DFT results

| Compound | Case | Functional | Remark | Result |
|---|---|---|---|---|
| bare (0001) surface of α-Al₂O₃ | W atom (bonded to 4 N, and to 2 O of the surface) of intact adsorbed W(NtBu)2(NMe2)2, coverage 0.73 per nm² | r2SCAN ΔSCF on r2SCAN+rVV10 geometries | not checked against measurements; less sure, as electrons probably drifted into a level that the hole pulls down; less sure for a transition metal in a compound | core-level W 4f7/2 binding-energy shift (relative to W bonded to 4 N in gaseous W(NtBu)2(NMe2)2) 1.65 eV; final-state (screening) part of the W 4f7/2 shift (relative to W bonded to 4 N in gaseous W(NtBu)2(NMe2)2) -1.07 eV |
| clean Ru(0001) | W atom (in Cl3OW; bonded to O and 3 Cl, and to 2 Ru of the surface) of reacted WOCl4 (split into Cl3OW (on Ru) and Cl (on Ru)), coverage 0.99 per nm² | PBEsol ΔSCF on r2SCAN+rVV10 geometries | not checked against measurements; other products may be lower; less sure for a transition metal in a compound | ΔBE(W 4f7/2) vs. W bonded to O and 4 Cl in WOCl₄(g) (adsorbate-free surface work function added) -4.67 eV |